crystal, space group, case, method, remark, result, expt.
Mg2VBr6, C2/m, -, r2SCAN+U+rVV10, -, "4-phonon to total scattering rate ratio τ_4ph⁻¹/τ_tot⁻¹ for heat-carrying modes (phonon BTE, r2SCAN+U, 300 K) 8.0 %; MFP above which phonons contribute half of κ_L at 300 K from the Boltzmann transport equation with r²SCAN+U 20.6 nm", -
monoclinic MgWO4, -, "gap: HSE06, wavelength: 1000, thickness: 500", r2SCAN with independent particles and HSE06's gap, -, polarization-dependent absorption edge shift 0.21 eV; abs. coeff. (1000 nm) 0.00 per μm; theoretical maximum solar cell efficiency for a film 500 nm thick 0.0 %; IPA optical dielectric constant 4.34; Abbe number (ν_d) 29.8, -
CaMg4Ag2, "P4_2/mnm, No. 136", -, r²SCAN, -, bulk modulus B_0 46 GPa, -
sodalite-type Sr4Al6WO16, "I-43m, No. 217", -, r²SCAN, -, ε_∞ (r2SCAN) 2.61, -
spinel ZnIn2O4, "Fd-3m, No. 227", -, "AMSET without the carriers' screening of phonons (r2SCAN's bands fitted to HSE06's, with spin-orbit coupling)", -, "μ_n at 900 K from AMSET 27 cm² V⁻¹ s⁻¹; (S²σ)_max (n-type, T = 900 K, AMSET) 3.1 μW/(cm K²); Seebeck coefficient calculated with AMSET at 900 K and an electron concentration of 10¹⁹ cm⁻³ -244 uV/K; peak n-type ZT at 900 K with an assumed lattice thermal conductivity 0.22; μ_e (AMSET, 900 K, second-best axis) 27 cm² V⁻¹ s⁻¹; electron POP scattering rate at 900 K (undoped crystal) 253.4 per ps", -
ilmenite-type MgGeO3, "R-3, No. 148", -, r2SCAN+U, -, shear modulus μ 108 GPa; tensile modulus 271 GPa, -
Rb2NdAs5O15, "Cc, No. 9", -, DD-r2SCANH, 4f levels left out, DD-r2SCANH minimum direct gap minus fundamental gap 0.07 eV, -
orthorhombic Bi2SiO5, "Cmc2_1, No. 36", -, HSE, -, calculated direct gap E_g^dir 4.02 eV, -
corundum (Al2O3), -, (0001) surface, r2SCAN+rVV10, -, surface energy σ 2.1 J/m², "Al2O3 (R-3c): mean surface energy = 1 J/m² (from equilibrium with liquid nickel, sessile drop)"
MgB2C2, "Pnnm, No. 58", -, HSE, -, calculated band gap 2.2 eV, -
CaBr2·2H2O, "C2/m, No. 12", -, r2SCAN+rVV10, -, net spin moment 0.0 μ_B/atom, -
Cu8Be, "I4/mmm, No. 139", -, r²SCAN, -, "r2SCAN resistivity of a square wire of width 8 nm at 300 K, including any spin-orbit correction 10.6 μΩ cm; r2SCAN Drude scattering time τ of electrons at 300 K, including any SOC correction 22.3 fs; ρ_ph(77 K) from Ziman's formula (r2SCAN, with any SOC correction) 0.44 μΩ cm; plasma frequency (r2SCAN, with any SOC correction) 8.17 eV; relative temperature coefficient of the electron-phonon resistivity, d(ln ρ)/dT, at 300 K 0.380 % per K; r2SCAN electrical resistivity anisotropy ratio (max/min, including any SOC correction) 1.08", -
spinel CuCr2Te4, -, -, r²SCAN, -, intermediate-to-maximum principal plasma frequency ratio 1; solar absorptance of a flat surface 61 %; daylight transmittance at a film thickness of 10 nm 36 %; −Re(ε)/Im(ε) at a wavelength of 532 nm 0.00; reflectance at 532 nm 39 %; reflectivity difference ΔR between polarisations at λ = 532 nm 0 points, -
8H hexagonal perovskite Ba2CrTaO6, -, -, Boltzmann equation in r2SCAN+U, -, off-diagonal share of the phonon thermal conductivity at 300 K in an r2SCAN+U BTE calculation 7.85 %; average frequency-normalised phonon broadening at 300 K from r2SCAN+U Boltzmann transport calculations 1.30 %, -
TlV5Se8, "Cm, No. 8", -, r²SCAN, -, bulk modulus B_0 56 GPa, -
TaTe5, Cmcm, -, "r2SCAN, from the optical spectrum", -, plasma frequency of the conduction electrons 3.75 eV, -
CuPt2S4, "P2/m, No. 10", -, r²SCAN, -, high-frequency dielectric constant 17.01; lowest optical phonon frequency 74 cm-1; highest Γ-point phonon frequency including LO–TO splitting 397 cm-1; maximum principal refractive index n_max 4.84; average Pt BEC 0.75 e, -
CaAg4Ga2, "P4_2/mnm, No. 136", -, r²SCAN, -, density 7.49 g/cm3; signed distance to the hull of all other phases (positive above) 51 meV atom⁻¹; cohesive energy 2.96 eV atom⁻¹; D(E_F) 0.37 per eV per atom, -
kyawthuite (BiSbO4), "C2/c, No. 15", -, HSE06+D3, -, net spin moment 0.0 μ_B/atom, -
LaGaOSe2, "Pca2_1, No. 29", -, Boltzmann equation in r2SCAN, -, "fraction of the phonon thermal conductivity carried by interband tunneling at 300 K (r2SCAN BTE) 4.23 %; ratio of largest to smallest principal lattice thermal conductivity at 300 K from the phonon Boltzmann equation at the r²SCAN level 2.54; lattice thermal conductivity along the least conductive direction at 300 K (r2SCAN) 2.06 W/m-K; mean relative phonon linewidth at 300 K (BTE, r2SCAN) 1.58 %; isotropic average of the lattice thermal conductivity tensor at 300 K (Boltzmann transport, r2SCAN meta-GGA) 3.93 W/m-K", -
ordered In0.5Ga0.5F3, "R-3, No. 148", -, r2SCAN+U, -, shear modulus μ 33 GPa; tensile modulus 73 GPa, -
BaCdBi2, "I4/mmm, No. 139", -, r2SCAN+rVV10, -, minimum plasma energy over polarizations 0.52 eV; intermediate-to-maximum principal plasma frequency ratio 1, -
Sc6Ni2Cd, "Immm, No. 71", "(100) surface, no spin", r²SCAN, -, vacuum work function 2.9 eV, -
Mg5Cd6, "Cmmm, No. 65", (131) surface, r²SCAN, -, surface energy σ 0.6 J/m², -